PET-MAD-S 1.6 (machine-learned potential) predicts that Mg₂Pb₄TeSSe₄ [#12] has a volume per atom of 27 Å³/atom.
BEEF-vdW gives TiMoN [#31] an electronic density of states near the Fermi level (within about 0.2 eV) of 0.560 states/eV per atom.
hybrid DFT (HSE06) gives Ta₈Co₃Si [#89] an enthalpy of formation of -0.2 eV atom⁻¹.
DFT (PBEsol) gives LaCd₂SnGe [#107] a volume per atom of 24 Å³/atom.
DFT (r2SCAN) gives VSiW [#107] a volume per atom of 14 Å³/atom.
MS-PBEl predicts that TiTaRe₂ [#47] has an enthalpy of formation of -0.3 eV atom⁻¹.
SCAN gives ZnAl2Te4 [Fd-3m] (remark: doubtful: it includes the strain energy of another functional's geometry) an energy per atom referenced to the P4̄2m structure of 71.03 meV/atom.
DFT (r2SCAN) predicts that MoCu4 [R-3m] has an electronic density of states near the Fermi level (within about 0.2 eV) of 0.474 states/eV per atom.